Simulation summary

Mo3Re7 (space group P3m1), at 2.5 GPa by DFT (PBEsol) → calculated band gap 0.00 eV